Calculated properties

r2SCAN meta-GGA predicts that ordered Cd$_{0.5}$Zn$_{0.5}$Te in No. 115 has a V/N of 31.8 Å³ per atom.
PET-OMat-S (machine-learned potential) gives MnFe2Ni9 in P4/mmm a V/N of 11.1 Å³ per atom.
MACE-MPA-0+D3(BJ) (machine-learned potential) gives K2CdH2Br2 in P4/mmm a formation energy from the elements of -0.96 eV atom⁻¹.
GGA-PBEsol predicts that In$_{2}$GaP$_{2}$As in No. 156 has a V/N of 24.5 Å³ per atom.
GGA-PBEsol gives a free-standing 2D crystal of GeSSe a formation energy from the elements of -0.18 eV atom⁻¹.
PET-OMat-S (machine-learned potential) predicts that ZrCrN$_{2}$ in No. 164 (remark: not the ground state) has a Voigt–Reuss–Hill shear modulus of 121.2 GPa, a Young's modulus E in the Hill approximation of 306.5 GPa, an elastic constant C$_{11}$ of 359.1 GPa, an elastic constant C$_{12}$ of 100.9 GPa, an elastic constant C$_{13}$ of 149.5 GPa and an elastic constant C$_{33}$ of 457.2 GPa.
PBEsol+D3 predicts that wurtzite AlP in P63mc has a V/N of 20.4 Å³ per atom.
GGA-PBE predicts that WO$_{3}$ in No. 1 (-1.5% biaxial strain in the (001) plane) has a first-shell W bond distance (max.) of 2.048 Å and an ε$_{⊥}$ (normal to the (001) plane) of 2.286 %.
LDA+U gives a free-standing 2D crystal of NiClI (remark: doubtful) a conduction band minimum below the vacuum level of 4.45 eV.
r2SCAN+D3(BJ) predicts that In$_{2}$NAs in No. 115 has a V/N of 21.1 Å³ per atom.
MS2 predicts that a sheet of W2S3Se (+2% biaxial strain in its plane) has a calculated lowest direct band-gap energy E$_{dir}$ of 1.550 eV.
GGA-PBEsol predicts that ordered HgS$_{0.6}$Se$_{0.2}$Te$_{0.2}$ in No. 160 (-4.5% biaxial strain in the (0001) plane) has an E$_{strain}$ of 29.82 meV atom⁻¹ and a ⟨σ$_{∥}$⟩ (tension positive) of -3.742 GPa.
GGA-PBE gives InAgO in No. 111 a mass density of 6.276 g/cm³, an average nearest-neighbour interatomic distance of 2.168 Å, an a-axis length of 5.244 Å, a c lattice constant of 9.187 Å and a ⟨d⟩ from the Ag site to its 2 NNs of 2.103 Å.
MACE-MPA-0 (machine-learned potential) gives Ag$_{2}$CuSn in No. 6 a V/N of 17.8 Å³ per atom.
WC predicts that Zn$_{5}$Ga in No. 187 (-4.5% uniaxial strain along [1-100], other dimensions held) has a uniaxial normal stress (compression negative) of -10.17 GPa.
revPBE gives HfTaV$_{4}$N$_{6}$ in No. 156 (-2.4% biaxial strain in the (10-10) plane) a mean density of states in a window of roughly ±0.4 eV centred on E$_{F}$ of 0.631 states/eV per atom.